Simulation summary

the gas-phase insertion MoI4 + SiH2 → Mo(SiH2I)I3 / collision theory for hard spheres 5 Å across (remark: not checked against measurements; no saddle was found, and the real rate may be far lower; may be far slower at low pressure) / log10 of an upper limit on the rate constant (cm³ molecule⁻¹ s⁻¹) at 100 °C in the high-pressure limit: -9.4 / log10 of an upper limit on the rate constant (cm³ molecule⁻¹ s⁻¹) at 200 °C in the high-pressure limit: -9.3 / log10 of an upper limit on the rate constant (cm³ molecule⁻¹ s⁻¹) at 300 °C in the high-pressure limit: -9.3 / log10 of an upper limit on the rate constant (cm³ molecule⁻¹ s⁻¹) at 400 °C in the high-pressure limit: -9.3
α-cristobalite SiO2(101) with 4.9 single silanols per nm², reaction Y-O-H* + Ti(OMe)4 → Y-O-Ti(OMe)3* + MeOH (next cycle's ligand exchange; following O-H* + YCp3 → O-Y(C5H5)2* + CpH and then O-Y(C5H5)2* + H2O → O-Y(C5H5)(OH)* + CpH and then O-Y(C5H5)(OH)* + H2O → O-Y(OH)2* + CpH; the grafted Y is bonded to three O and one OH of the surface), 1.63 nm² cell / HSE06-D3(BJ)//r2SCAN+rVV10 (remark: a surface group had already gained or lost an atom, unlike in the equation; the reference surface relaxed to a lower form; the starting fragment isn't quite the equation's) / lowest unoccupied eigenvalue of the final-state slab (E$_{vac}$ = 0, any gas-phase product removed): -1.34 eV
a-InGaZnO (In:Ga:Zn = 2:1:1), Zn atom (neighbours O at 1.94, 2.06 and 2.13 Å; H at 1.61 Å; nearest metal Zn at 2.83 Å; 1.61 Å from the defect) at an O vacancy with one H 2.1 Å away (charge -1; as H on metal; the missing O was bonded to 2 Ga and 1 Zn; the metals nearest to the vacant site are Ga at 1.6 Å, Zn at 1.9 Å, Ga at 1.9 Å, Ga at 2.7 Å and Zn at 3.4 Å) / r2SCAN ΔSCF (remark: not checked against measurements; a learned potential made the glass; it may ionize in a larger cell; metals trap two of the electrons, and in HSE06 such forms are almost never as stable as charge +1; without the cell's charged background, about 0.2 eV higher per unit of positive charge) / ΔBE(Zn 2p) relative to the Zn mean in the defect-free film: 0.42 eV
monoclinic ZrO$_{2}$, space group P21/c, doped with gallium (12.5% of cation sites) and containing 3.12% compensating oxygen vacancies, coherent with the (111) plane of the polar phase at 0% biaxial strain, in its own most stable orientation, one SQS supercell (Zr$_{28}$Ga$_{4}$O$_{62}$) / DFT-LDA (remark: not checked against measurements; the monoclinic phase is strongly distorted) / average clamped static dielectric constant: 24.6 / static out-of-plane κ at fixed strain, long axis ≈55° and twofold axis ≈55° from the film normal, normal within its acute angle: 21.3 / average high-frequency dielectric constant ε$_{∞}$: 5.12 / lowest principal static dielectric constant at constant strain: 17.5 / intermediate principal value of the clamped static dielectric tensor: 22.4 / largest principal static relative permittivity ε^S: 33.7
indium zinc oxide (amorphous, 1 In per 2 Zn), 48 Zn atoms, melt-quench model no. 5, without defects / r2SCAN meta-GGA (remark: not checked against measurements; a learned potential made the glass) / initial-state ΔBE(Zn 1s), avg. of the 42 atoms bonded to 4 O vs. avg. of all Zn: 0.01 eV / initial-state ΔBE(Zn 1s), avg. of the 6 atoms bonded to 5 O vs. avg. of all Zn: -0.04 eV
amorphous In-Ga-Zn oxide (In:Ga:Zn = 1:2:1), Ga atom (with a share of the trapped electrons; neighbours O at 1.91, 1.92 and 1.95 Å; nearest metal In at 2.67 Å; 1.71 Å from the defect) at an O vacancy with one H 3.5 Å away (charge -1; as H on metal; the missing O was bonded to 1 In and 2 Ga; the metals nearest to the vacant site are In at 1.5 Å, Ga at 1.7 Å, In at 2.6 Å, Ga at 2.9 Å and Ga at 3.2 Å) / HSE06 on r2SCAN geometries (remark: such values missed their lab check; a learned potential made the glass; metals trap two of the electrons, and in HSE06 such forms are almost never as stable as charge +1; the sign means little, as η is near 1) / quadrupole interaction constant C_Q of the ⁷¹Ga nucleus: 27.1 MHz / asymmetry η$_{Q}$ of the quadrupole coupling tensor: 0.84
bimolecular gas-phase insertion step SiHCl + WF$_{6}$ → W(SiHClF)F$_{5}$ / ωB97X-D3(BJ) / Hirshfeld charge on W in the product: 0.82 e / Hirshfeld charge on Si in the product: 0.34 e
AlEt3 adsorbed on Si0.5Ge0.5(100)-(2×1), with one Cl on each dimer atom, molecularly adsorbed at 0.82 per nm² / r2SCAN+rVV10 (remark: one random arrangement of the alloy; at best metastable, as a reacted form is lower in r2SCAN+rVV10) / shortest bond from adsorbate Al to surface Cl: 2.72 Å / largest Δd(Al-C) on adsorption: 0.015 Å
gaseous B(OEt)3, name: triethoxyborane (TEB) / binary-encounter-Bethe (BEB) theory on G0W0 levels//ωB97X-D3(BJ) (remark: not checked against measurements) / Maxwellian electron-impact ionization rate coefficient at T$_{e}$ = 2 eV: 3.2e-16 m³/s / Maxwellian electron-impact ionization rate coefficient at T$_{e}$ = 3 eV: 3.3e-15 m³/s / Maxwellian electron-impact ionization rate coefficient at T$_{e}$ = 5 eV: 2.5e-14 m³/s / Maxwellian electron-impact ionization rate coefficient at T$_{e}$ = 10 eV: 1.5e-13 m³/s
InAlP2 (P-4m2) with Sn on 3.12% of the In sites (3.4×10²⁰ cm⁻³), ordered alloy, periodic array of neutral dopants, at the undoped r2SCAN lattice, no spin-orbit coupling / TASK on r2SCAN geometries (remark: not checked against measurements; its carriers are neither clearly free nor bound) / CBM weight on Sn: 4.1 % / E$_{c}$(minority spin) − E$_{c}$(majority spin): 0.011 eV
isolated N$_{2}$ molecule on free-standing graphene with a di-vacancy rimmed by 4 substitutional N atoms / r2SCAN+rVV10 (remark: r2SCAN+rVV10 missed its lab check on the few such cases measured) / physisorption energy (negative if bound): -0.174 eV
amorphous In-Ga oxide (In:Ga = 1:2), O atom (bonded to 1 In and 2 Ga; 3.36 Å from the defect) at interstitial H (charge -1; as a hydroxyl; nearest metals Ga at 2.4 Å, Ga at 2.5 Å, Ga at 2.8 Å, In at 2.9 Å and In at 3.2 Å) / r2SCAN meta-GGA (remark: not checked against measurements; a learned potential made the glass; metals trap two of the electrons, and in HSE06 such forms are almost never as stable as charge +1; includes a lasting rearrangement of the glass; without the cell's charged background, about 0.2 eV higher per unit of positive charge; with the core hole its sign may differ) / initial-state O 1s binding energy relative to the average for oxygen in the defect-free film: 0.14 eV / O 1s binding energy shift in the initial-state approximation, relative to the same atom without the defect: 0.01 eV
a-InGaZnO (In:Ga:Zn = 2:1:2), In atom (bonded to 6 O; 3.71 Å from the defect) at interstitial H (charge -1; as a hydroxyl; nearest metals In at 2.7 Å, Zn at 2.7 Å, Zn at 2.7 Å, Ga at 2.9 Å and Zn at 3.0 Å) / r2SCAN meta-GGA (remark: not checked against measurements; a learned potential made the glass; metals trap two of the electrons, and in HSE06 such forms are almost never as stable as charge +1; includes a lasting rearrangement of the glass; without the cell's charged background, about 0.2 eV higher per unit of positive charge; with the core hole its sign may differ) / initial-state In 1s binding energy relative to the average for indium in the defect-free film: -0.06 eV / In 1s binding energy shift in the initial-state approximation, relative to the same atom without the defect: 0.04 eV
4H-SiC(0001) with a monolayer of OH (one on each top Si site), C atom (in CHF2; bonded to H and 2 F, and to O of the surface) of reacted CF2 (turned into CHF2 (with H from the slab, on O)), at a coverage of 1.02/nm² / r2SCAN ΔSCF on r2SCAN+rVV10 geometries (remark: an idealized termination; other products may be lower) / C 1s binding energy (referenced to the vacuum level of the adsorbate-free surface, calibrated to one measured line): 295.78 eV / carbon 1s core-electron binding energy shift (ΔCEBE) from the same level in the substrate: 8.13 eV / initial-state contribution to the C 1s core-level shift relative to the substrate peak: 5.83 eV / final-state (screening) contribution to the C 1s binding energy shift from the substrate line: 2.30 eV
AlI$_{3}$(ad) → AlI$_{2}$(ad) + I(ad) on Al/Rh-terminated RhAl(110) precovered with 15.8 × 10¹⁴ Rh atoms/cm², simulation cell of 1.01 nm² in the surface plane / harmonic transition-state theory on RPBE//rev-vdW-DF2 (remark: the surface itself rearranges; a bond is so stretched that an adsorbate may be little more than its pieces; an adsorbed state may be short-lived; it may split as it lands; a ligand has nearly left the adsorbed molecule; may be too fast, as any rise to the separated fragments isn't counted) / log10 of the forward rate constant in s⁻¹ at 200 °C: 9.6 / log10 of the forward rate constant in s⁻¹ at 300 °C: 10.1 / log10 of the forward rate constant in s⁻¹ at 400 °C: 10.5
added Rh atom in a-Ta$_{2}$O$_{5}$, total cell charge +2, mean over cells of the lowest-energy site / r2SCAN meta-GGA (remark: this method missed its lab check; a learned potential made the glass) / nearest-neighbour distance from Rh: 1.97 Å
Si-terminated bare CoSi$_{2}$(111) surface (outermost trilayer Si-Co-Si), Ga atom (in a molecule with no bond to the surface; bonded to 3 C) of intact adsorbed GaEt3, at a coverage of 0.91/nm² / RPBE ΔSCF on r2SCAN+rVV10 geometries (remark: not checked against measurements; at best metastable, as a reacted form is lower; a charge-transfer final state, so the main line may lie higher) / ΔBE(Ga 2p3/2) + Φ(adsorbate-free surface), relative to Ga coordinated to 3 C in gaseous GaEt3: -2.45 eV
MoF$_{6}$* → MoF$_{5}$* + F* step on Si-terminated t-MoSi$_{2}$(112) at a N(CH$_{3}$)$_{2}$ precoverage of 3.2 nm⁻², simulation cell of 1.24 nm² in the surface plane / harmonic transition-state theory on r2SCAN+rVV10//rev-vdW-DF2 (remark: the same calculation in rev-vdW-DF2 missed its lab check on clean surfaces' barriers; the saddle is mainly another motion than the bond's breaking; may be too fast, as any rise to the separated fragments isn't counted) / log10 of the forward rate constant in s⁻¹ at 200 °C: 6.1 / log10 of the forward rate constant in s⁻¹ at 300 °C: 7.2 / log10 of the forward rate constant in s⁻¹ at 400 °C: 7.9
3C-SiC:O (F-43m, [O] = 3.0×10²¹ cm⁻³, 6.25% of Si sites), neutral dopants in a periodic supercell, undoped r2SCAN lattice parameters, C$_{2v}$ site symmetry, without SOC / TASK on r2SCAN geometries (remark: not checked against measurements) / conduction electron group velocity as a fraction of the undoped band's at the filling level for one electron per dopant atom, corrected for folding by the dopant superlattice: 0.85 / spectral weight of the unfolded conduction band at the level corresponding to one electron per dopant: 68 % / site-projected CB weight on O (at the filling level for 1 electron/dopant): 8.9 % / projected weight of the undoped conduction band on the atom to be replaced, at the level one electron per dopant would reach: 4.7 %
zinc(II) oxide (ZnO), V$_{\mathrm{O}}$–Ga$_{\mathrm{Zn}}$ pair, spin magnetic moments of 0 and 1 μB in charge states +3 and +2, respectively, metastable in charge state +2 / HISS (remark: one charge is never the lowest (negative U); the pair isn't bound at some charges; from an extrapolated curve; such barriers missed their lab check, and real ones can be far lower) / E$_{b}$,n (classical, CC diagram, q = +3 before capture): 0.00 eV / nonradiative electron capture barrier in the Marcus approximation, charge state +3 before capture: 0.01 eV / Marcus barrier height for hole trapping at the defect with charge +2: 0.32 eV
Ge(111) surface whose outermost atoms are each bonded to one terminal H, ordered monolayer of the alkene C6H12 (Ge-H* + R-CH=CH2 → Ge-CH2CH2R*, R = butyl) / optB88-vdW on rev-vdW-DF2 geometries (remark: this kind of calculation missed its lab check) / preferred areal density based on per-molecule energy (3.61 versus 4.81): 4.81 molecules/nm²
K/Nb co-doped perovskite BaTiO$_{3}$ (2 K_Ba + 2 Nb_Ti per 8 f.u.), single SQS realization, lattice and atoms fully relaxed at zero pressure, Cm, axes a$_{pc}$ ≤ b$_{pc}$ ≤ c$_{pc}$ / r2SCAN+rVV10 (remark: not checked against measurements; includes local shifts around the defects) / average Ti polar off-centering along a: 0.075 Å / mean Ti polar displacement along the b axis: 0.075 Å / mean Ti polar displacement along the c axis: 0.153 Å
amorphous In-Ga oxide (In:Ga = 2:1), O atom (bonded to 2 In and 1 Ga at 1.85 to 2.23 Å), defect-free, quenched sample 5 / HSE06 on r2SCAN geometries (remark: such values missed their lab check; a learned potential made the glass) / oxygen-17 quadrupolar coupling C_Q: 3.42 MHz
indium gallium oxide (amorphous, 1 In per 1 Ga), O atom (bonded to 3 Ga; 3.05 Å from the defect) at an O vacancy with one H 2.6 Å away (charge -1; as H on metal; the missing O was bonded to 2 In and 1 Ga; the metals nearest to the vacant site are Ga at 1.6 Å, In at 1.9 Å, In at 2.0 Å, Ga at 3.6 Å and In at 3.7 Å) / HSE06 on r2SCAN geometries (remark: such values missed their lab check; a learned potential made the glass; metals trap two of the electrons, and in HSE06 such forms are almost never as stable as charge +1) / oxygen-17 quadrupolar coupling C_Q: 6.69 MHz
vacuum-separated HfO$_{2}$ (001) slab containing 6 cation layers and constructed from the monoclinic structure (space group P21/c), (2×1) slab cell, clean, 1 Ta-for-Hf and 1 N-for-O substitutions per 53 Å² surface unit cell, dopants in the surface cation plane / one-shot HSE06 on r2SCAN+rVV10 orbitals and geometries (remark: not checked against measurements; the k-mesh can miss a band edge) / ionisation potential of the dopant-side surface: 7.52 eV / far-side ionization potential (IP): 7.94 eV / E$_{vac}$ − E$_{CBM}$ at the surface near the dopants: 2.76 eV / electron affinity (EA) at the face farther from the dopants: 3.17 eV / theoretical band gap (counting any surface states): 4.77 eV
Al/H co-substituted polar orthorhombic HfO$_{2}$, Al at 3.12% of the cation sublattice and H at 1.56% of the anion sublattice, no applied stress, one quasirandom Hf$_{31}$AlO$_{63}$H supercell, single-domain homogeneous reversal, Pbcm-mediated, O crossing from one side of the cation planes to the other / r2SCAN+rVV10 / average displacement of the anions with respect to the cations: 0.709 Å / average dynamical charge per anion along the switching path: -2.04 e
hexagonal lanthanum(III) oxide (P-3m1), Au$_{\mathrm{La}}$ defect, using elemental reference phases for the atomic chemical potentials / HSE06 hybrid DFT (remark: a hybrid suits this metal reservoir poorly; not checked against measurements) / defect formation energy ΔH$_{D}$,q (q = -2, E$_{F}$ = E$_{V}$): 13.69 eV / defect formation energy ΔH$_{D}$,q (q = -4, E$_{F}$ = E$_{V}$): 21.45 eV
amorphous In-Ga-Zn oxide (In:Ga:Zn = 3:2:1), In atom (bonded to 5 O; 3.95 Å from the defect) at interstitial H (charge +1; as a hydroxyl; nearest metals Zn at 2.4 Å, In at 2.5 Å, Zn at 2.5 Å, Ga at 2.6 Å and Zn at 2.7 Å) / HSE06 on r2SCAN geometries (remark: such values missed their lab check, which had only other elements; a learned potential made the glass) / C_Q (e²qQ/h) of ¹¹⁵In: 304 MHz
gallium zinc oxide (amorphous, 2 Ga per 1 Zn), 13 non-hydroxyl O atoms (those within 4 Å of the defect) at interstitial H (charge -1; as a hydroxyl; nearest metals Ga at 2.4 Å, Ga at 2.4 Å, Ga at 2.6 Å, Ga at 2.9 Å and Ga at 3.0 Å) / r2SCAN meta-GGA (remark: not checked against measurements; a learned potential made the glass; metals trap two of the electrons; includes a lasting rearrangement of the glass; without the cell's charged background, about 0.2 eV higher per unit of positive charge) / average defect-induced change in the initial-state O 1s binding energy of the same atoms: -0.23 eV
gallium zinc oxide (amorphous, 5 Ga per 1 Zn), O atom (bonded to 3 Ga; 3.49 Å from the defect) at an O vacancy with two H 2.7 and 4.2 Å away (charge +2; as one H on metal and a hydroxyl; the missing O was bonded to 3 Ga; the metals nearest to the vacant site are Ga at 2.0 Å, Ga at 2.1 Å, Ga at 2.4 Å, Ga at 2.8 Å and Ga at 3.4 Å) / r2SCAN meta-GGA (remark: such values missed their lab check; a learned potential made the glass) / oxygen-17 quadrupolar coupling C_Q: 5.46 MHz / asymmetry η$_{Q}$ of the quadrupole coupling tensor: 0.28
hydroxylated α-Al2O3(0001), with 15.3 bridging OH per nm², C atom (in a molecule with no bond to the surface; bonded to 2 H and 2 C) of intact adsorbed (3-aminopropyl)triethoxysilane, coverage 0.73 per nm² / r2SCAN ΔSCF on r2SCAN+rVV10 geometries (remark: not checked against measurements) / core-level C 1s binding-energy shift (relative to C bonded to 2 H and 2 C in gaseous APTES): -0.17 eV / initial-state part of the C 1s shift (relative to C bonded to 2 H and 2 C in gaseous APTES): 0.55 eV / final-state (screening) part of the C 1s shift (relative to C bonded to 2 H and 2 C in gaseous APTES): -0.72 eV
single Ni atom adsorbed at an A-type, square-microfaceted step of Rh(111) / r2SCAN+rVV10 (remark: the slab's magnetism may be an artefact) / E(step foot) − E(terrace): -0.994 eV